First-principles data

N dangling-bond site backed by two Si with H added, close to the Si3N4/polar-GaN interfaces, 3.4 Å into amorphous Si3N4 from interface 2 (N face, (000-1), of GaN)
functional: r2SCAN
remark: one site in one model; a lower structure may be missing; a form with H as a separate proton is probably lower; not checked against measurements
binding energy (positive if bound) relative to interstitial H 1.8 Å into the amorphous Si3N4 (Fermi level at the VBM of GaN): -0.96 eV